## Ga-for-Se substitution in a freestanding 2H-phase WSe$_2$ monolayer
hybrid DFT (HSE06) results
remark: such sites, shapes and spins missed their lab check
distance from the Ga atom to its nearest neighbour, W (charge -1): 2.49 Å
Bader charge of the Ga atom (charge -1): 0.24 e
net spin moment (charge -2): 1 μB
distance from the Ga atom to its nearest neighbour, W (charge -2): 2.61 Å
Bader charge of the Ga atom (charge -2): 0.10 e